Simulation summary

Compound & Case & Theory & Remark & Smallest bond length d(Hf–Br) [Å] & Longest Hf–Br bond [Å] & Shortest Hf–O bond length to the surface [Å] & max. Hf-O bond length (adsorbate-substrate) [Å] & Vertical distance above the highest heavy atom of the adsorbate-free surface [Å] \\
\hline
monoclinic ZrO2(-111) hydroxylated to 4.5 bridged OH groups/nm² & Hf atom (bonded to 4 Br, and to 2 O of the surface) of intact adsorbed HfBr4, adsorbed at an areal density of 0.75/nm² & r2SCAN+rVV10 & a bond of the surface opens & 2.54 & 2.69 & 2.08 & 2.09 & 1.4 \\